Computed values

compound	symmetry	theory	remark	result
AgCu2F8 (silver copper fluoride)	I222, orthorhombic	r2SCAN	-	average spin moment ms per Ag site including the moments it induces 1 μ_B
ZrWMn intermetallic	Imma, orthorhombic	r2SCAN	-	average spin moment ms per Mn site including the moments it induces 1.43 μ_B
V2MoTe6 (vanadium molybdenum telluride)	C2/m, monoclinic	r2SCAN	-	average spin moment ms per V site including the moments it induces 0.77 μ_B
CsLiGd2O4 (cesium lithium gadolinium oxide)	Cmcm, orthorhombic	r2SCAN	-	average spin moment ms per Gd site including the moments it induces 7 μ_B
CrV2O4	I41/a	r²SCAN+U	-	average spin moment ms per Cr site including the moments it induces 4 μ_B; average spin moment ms per V site including the moments it induces 2 μ_B
Ca2MnAsO6	P21/m	r²SCAN+U	-	average spin moment ms per Mn site including the moments it induces 4 μ_B
Li2MnIrO6 (lithium manganese iridium oxide)	C2, monoclinic	r2SCAN	-	average spin moment ms per Mn site including the moments it induces 2.77 μ_B; average spin moment ms per Ir site including the moments it induces 2.73 μ_B
Zr2V3Mn intermetallic	R-3m, rhombohedral	r2SCAN	-	average spin moment ms per V site including the moments it induces 1.12 μ_B; average spin moment ms per Mn site including the moments it induces 1.63 μ_B
MnBr2·2H2O	C2/m, monoclinic	r²SCAN+U+rVV10	-	average spin moment ms per Mn site including the moments it induces 5 μ_B
NbCoRhIr	Pmmm	r2SCAN	With all its spins parallel, the crystal lies 35 meV per spin above this order in r2SCAN, which is far more than in the model. So its spins don't follow the model, and none of these values can be relied on	average spin moment ms per Co site including the moments it induces 1.34 μ_B
BaMnGe2S6	C2/c	r2SCAN	-	average spin moment ms per Mn site including the moments it induces 5 μ_B
Na2BaCuV2O8	C2/c	r²SCAN+U	-	average spin moment ms per Cu site including the moments it induces 1 μ_B
Ti2PtAgAl2 intermetallic	P-6m2, hexagonal	r2SCAN	-	average spin moment ms per Ti site including the moments it induces 0.91 μ_B
EuGd2BeO5 (europium gadolinium beryllium oxide)	P21/c, monoclinic	r²SCAN+U	-	average spin moment ms per Eu site including the moments it induces 6.99 μ_B
FrVBr3 (francium vanadium bromide)	P63/mmc, hexagonal	r²SCAN+U+rVV10	-	average spin moment ms per V site including the moments it induces 3 μ_B
CuCrHfS4	P2/m	r2SCAN	-	average spin moment ms per Cr site including the moments it induces 3 μ_B
EuHI	P4/nmm, tetragonal	r²SCAN+U	-	average spin moment ms per Eu site including the moments it induces 6.98 μ_B
RbCrMo2O8 (rubidium chromium molybdenum oxide)	P-3m1, trigonal	r²SCAN+U	-	average spin moment ms per Cr site including the moments it induces 3 μ_B
CsMnScCl6 (cesium manganese scandium chloride)	P312, trigonal	r²SCAN+U+rVV10	-	average spin moment ms per Mn site including the moments it induces 5 μ_B
Cs3Ti2Cl9 (cesium titanium chloride)	P63/mmc, hexagonal	r²SCAN+U+rVV10	-	average spin moment ms per Ti site including the moments it induces 1 μ_B
Ba2MnScO6 (barium manganese scandium oxide)	Fm-3m, cubic	r2SCAN	-	average spin moment ms per Mn site including the moments it induces 3.94 μ_B
Mg14ZnVO16 (magnesium zinc vanadium oxide)	P4/mmm, tetragonal	r2SCAN	-	average spin moment ms per V site including the moments it induces 2.96 μ_B
CuMg7O8 (copper magnesium oxide)	P4/mmm, tetragonal	r2SCAN	-	average spin moment ms per Cu site including the moments it induces 0.99 μ_B
LaYTi intermetallic	P4/nmm, tetragonal	r2SCAN	-	average spin moment ms per Ti site including the moments it induces 0.67 μ_B
La3NiGaS7 (lanthanum nickel gallium sulfide)	P63, hexagonal	r2SCAN	-	average spin moment ms per Ni site including the moments it induces 1.91 μ_B
TlMnF4	C2/c	r²SCAN+U	-	average spin moment ms per Mn site including the moments it induces 4 μ_B
Rh2Pd3Pt2	C2/m	r2SCAN	-	average spin moment ms per Rh site including the moments it induces 1.21 μ_B; average spin moment ms per Pt site including the moments it induces 0.49 μ_B
CaCuGe2O6	P21/c	r²SCAN+U	-	average spin moment ms per Cu site including the moments it induces 1 μ_B
RhCu2 intermetallic	P-3m1, trigonal	r2SCAN	-	average spin moment ms per Rh site including the moments it induces 0.39 μ_B
CsVBr3 (cesium vanadium bromide)	P63/mmc, hexagonal	r²SCAN+U+rVV10	-	average spin moment ms per V site including the moments it induces 3 μ_B
MnAs3 (manganese arsenide)	Pnma, orthorhombic	r2SCAN	-	average spin moment ms per Mn site including the moments it induces 3.57 μ_B
scheelite-type yttrium chromate(V)	-	r²SCAN+U	-	average spin moment ms per Cr site including the moments it induces 1 μ_B